Simulation summary

monoclinic Ni3Ag3Sn2 [Pm] was studied in PBE, where its mean Ag-site bond distance (CN = 12) equals 2.885 Å.
monoclinic TiTaAg2 [P2/m] was studied in PBE, where its mean Ag-site bond distance (CN = 12) equals 2.919 Å.
Within LDA, monoclinic Ag5Al3 [C2] is found to have a mean Ag-site bond distance (CN = 12) of 2.814 Å.